DFT results

Formula & Symmetry & Case & Theory & Remark & Formation energy [eV/atom] & measured \\
\hline
rhombohedral Cd$_{2}$Zn$_{2}$SnGe$_{3}$O$_{12}$ & R3, rhombohedral & - & MACE-MPA-0 (machine-learned potential) & - & -1.62 & - \\
monoclinic GeC$_{5}$Si$_{2}$ & Cm, monoclinic & - & PET-OMAD-S (machine-learned potential) & - & 0.26 & - \\
PbSb2O6-type SrSb$_{2}$O$_{6}$ & - & - & DFT (PBEsol) & - & -1.95 & - \\
Ga3PSb2 & Imm2 & - & DFT (PBE) & - & -0.21 & - \\
monoclinic MgSn$_{3}$O$_{4}$ & Cm, monoclinic & two-dimensional (2D) nanosheet, layer number N = 1 & r2SCAN+D3(BJ)-ATM & doubtful: it includes the strain energy of another functional's geometry & -1.46 & - \\
trigonal ordered Cd$_{0.5}$Hg$_{0.5}$Te & P3m1, trigonal & - & DFT (PBE) & doubtful: it includes the strain energy of another functional's geometry & -0.32 & - \\
chalcopyrite MgGeP$_{2}$ & - & - & DFT (r2SCAN) & - & -0.40 & - \\
monoclinic ordered Sb$_{2}$Se$_{0.5}$S$_{2.5}$ & Cm, monoclinic & two-dimensional (2D) nanosheet, layer number N = 1 & r2SCAN+D4 & doubtful: it includes the strain energy of another functional's geometry & -0.25 & - \\
orthorhombic ScNb$_{2}$VB$_{4}$ & Amm2, orthorhombic & - & DFT (PBEsol) & doubtful: it includes the strain energy of another functional's geometry & -0.70 & - \\
tetragonal Ba$_{2}$CaPbZr$_{4}$O$_{12}$ & I4/mmm, tetragonal & - & DFT (LDA) & - & -3.41 & - \\
orthorhombic HfO$_{2}$ & Pbca, orthorhombic & - & DFT (r2SCAN) & - & -3.92 & HfO2 (phase not stated): formation enthalpy -271.5 kcal/mol (298 K) \\
orthorhombic LiAgCl$_{2}$ & Pmmn, orthorhombic & - & WC & doubtful: it includes the strain energy of another functional's geometry & -1.13 & - \\
tetragonal HfZrGe$_{2}$O$_{8}$ & I$\bar{4}$m2, tetragonal & - & DFT (PBE) & - & -2.55 & - \\
monoclinic Bi$_{2}$Sb$_{2}$Se$_{3}$Te$_{3}$ & Cm, monoclinic & - & PET-MAD-S 1.6+D3(BJ) (machine-learned potential) & - & -0.26 & - \\
cubic Si$_{5}$C$_{3}$ & P$\bar{4}$3m, cubic & - & revPBE & - & 0.16 & - \\
orthorhombic CoCuSi$_{2}$ & Pmn2$_{1}$, orthorhombic & - & SevenNet-0 (machine-learned potential) & doubtful: it relaxed to a cell whose proportions differ from the given one's by over 8% & -0.25 & - \\
rhombohedral ReSTe & R3m, rhombohedral & - & PET-MAD-S 1.6 (machine-learned potential) & doubtful: it includes the strain energy of another functional's geometry & 0.05 & - \\
orthorhombic Pb$_{4}$Hf$_{2}$TiSnO$_{12}$ & Imm2, orthorhombic & - & DFT (PBEsol) & doubtful: it includes the strain energy of another functional's geometry & -2.23 & - \\
trigonal Ta$_{6}$C$_{2}$N & P312, trigonal & - & MACE-MPA-0 (machine-learned potential) & - & -0.68 & - \\
monoclinic InGa$_{2}$AlAs$_{4}$ & Cm, monoclinic & - & DFT (r2SCAN) & - & -0.47 & - \\
orthorhombic Cu$_{3}$TaSe$_{2}$S$_{2}$ & Cmm2, orthorhombic & - & rSCAN & doubtful: it includes the strain energy of another functional's geometry & -0.68 & - \\
GaAlPSb & P3m1 & - & DFT (PBEsol) & - & -0.17 & - \\
InGaAl2Sb4 & Pm & - & DFT (PBEsol) & - & -0.08 & - \\
orthorhombic HInO$_{2}$ & Pmn2$_{1}$, orthorhombic & - & PW91 & doubtful: it includes the strain energy of another functional's geometry & -1.43 & - \\
Zr2GeSiO8 & I-4 & - & DFT (PBEsol) & - & -2.93 & - \\
Pb3SnTe2S2 & P4/mmm & - & DFT (PBE) & - & -0.36 & - \\
monoclinic ordered In$_{0.75}$Ga$_{0.25}$N & Pm, monoclinic & - & DFT (PBEsol) & - & -0.11 & - \\
rhombohedral ScAlO$_{3}$ & R32, rhombohedral & - & DFT (PBEsol) & - & -3.27 & - \\
monoclinic Zr$_{2}$Nb$_{3}$SiCN$_{3}$ & Cm, monoclinic & - & DFT (LDA) & doubtful: it includes the strain energy of another functional's geometry & -1.22 & - \\
GeSiO4 & C2 & - & DFT (r2SCAN) & - & -2.39 & - \\
orthorhombic Ga$_{5}$AlSb$_{6}$ & C222, orthorhombic & - & PET-OMat-S+D3(BJ) (machine-learned potential) & - & -0.08 & - \\
Mg3ICl5 & P31m & - & r2SCAN+rVV10 & - & -2.07 & - \\